(001) tetragonal HfTiSb surface [No. 139] by r2SCAN meta-GGA -> r2SCAN-calculated energy of nondissociative adsorption of H2O -0.75 eV
(103) tetragonal CaMg7Ga16Si8As32 surface [No. 121] by r2SCAN meta-GGA -> surface formation energy 0.8 J/m2
monoclinic BiCuMo2O8 [No. 12] by r2SCAN+rVV10 -> ΔH_f -1.8 eV/atom
(0001) rhombohedral Pt2Te3 surface [No. 166] by BEEF-vdW, on RPBE's structures -> energy of adsorption E_ad of hydrogen at the BEEF-vdW level 0.94 eV, energy of adsorption E_ad of sulfur at the BEEF-vdW level 0.82 eV, hydrogen adsorption energy minus sulfur adsorption energy with the BEEF-vdW functional 0.12 eV
Pr2Sn3Bi [Cmmm] by r2SCAN meta-GGA -> ΔH_f -0.7 eV/atom
cubic ScZrFe4 [No. 216] by r2SCAN meta-GGA -> atomic volume 15 Å³/atom
rhombohedral cobalt(II) perchlorate (Co(ClO4)2) [No. 148] by r2SCAN+rVV10 -> atomic volume 13 Å³/atom
orthorhombic silver metasilicate (Ag2SiO3) [No. 19] by r2SCAN+rVV10 -> bulk modulus B 102 GPa
tetragonal barium peroxide by r2SCAN+rVV10 -> splitting between the lowest and next conduction bands at the conduction band minimum 2.30 eV, closest approach in energy of the top valence band to the next lower band around the VBM 0.00 eV, effective hole mass m_h* along the direction of smallest mass 1.44 m_e, hole effective mass in the heaviest direction 5.65 m_e, energy separation between the VBM and the opposite-spin valence band edge 0.00 eV, splitting between the top two valence bands at the VBM 0.00 eV
rhombohedral CdGa4As4S [No. 160] by the study of doping limits (r2SCAN+rVV10, against HSE06's band edges) -> n-type Fermi-level pinning position below the conduction band edge -0.08 eV, p-type Fermi-level pinning energy above the valence-band maximum -0.23 eV
rhombohedral HgIn4As4Se [No. 160], C_i center by the study of a defect (r2SCAN+rVV10, against HSE06's band edges) -> energy of formation of the defect with the Fermi energy at the gap centre, in the growth limit that favours it 4.20 eV, ΔE_f of the interstitial (E_F at mid-gap, μ of the pure element) 4.20 eV
orthorhombic CrCoP [No. 62] by r2SCAN meta-GGA -> atomic volume 12 Å³/atom
LaSnO [P4/nmm] by r2SCAN+rVV10 -> elastic shear modulus 35 GPa, Young's modulus 90 GPa
rocksalt scandium monocarbide [No. 225] by r2SCAN meta-GGA -> magnetic moment 0.0 μB/atom
(01-18) rhombohedral MnCo2Ga4 surface [No. 166] by r2SCAN meta-GGA -> vacuum work function 4.7 eV
SrPt3Cu2 [P6/mmm] by r2SCAN meta-GGA -> contribution of {0001} to the surface area of the equilibrium crystal shape (ECS) 4.4 %
(101) tetragonal ordered Cd0.5Zn0.5GeP2 surface [No. 82] by r2SCAN+rVV10 -> surface formation energy 0.9 J/m2
BaSn3O4 [P-62c] by r2SCAN meta-GGA -> ΔH_f -1.9 eV/atom
4H-gallium selenide, V_Se^× center, Se-rich by r2SCAN+D4 -> formation energy 3.2 eV
Sr3Zr2O7 [I4/mmm] by r2SCAN meta-GGA -> ΔH_f -3.5 eV/atom
(301) tetragonal Pr2CdSi2 surface [No. 127] by r2SCAN meta-GGA -> vacuum work function 3.3 eV
monoclinic TbBiCl6 [No. 5] by r2SCAN+rVV10 (remark: 4f moments left out) -> magnetic moment 0.0 μB/atom
monoclinic BaV3O8 [No. 11] by r2SCAN meta-GGA -> largest local moment 0.63 Bohr magnetons, μ_0M 0.00 T, magnetic energy difference ΔE = E_other − E_FM (lowest-energy other order) -4 meV per magnetic atom
cubic Pd2AgAl [No. 225] by r2SCAN meta-GGA -> calculated density 9.57 g/cc, E_hull (compound itself excluded from the hull) 113 meV per atom, E_coh 4.17 eV/atom, D(E_F) 0.36 per eV per atom